Simulation summary

r2SCAN+U predicts that SrNi4O8 [R-3m] has a theoretical specific capacity for lithium insertion of 115 mAh/g. r2SCAN+U gives wolframite-type NiMoO$_4$ (element: Li) a theoretical specific capacity for lithium insertion of 119 mAh/g. r2SCAN+U predicts that MgNi$_4$O$_8$ [#166] has a theoretical specific capacity for lithium insertion of 68 mAh/g.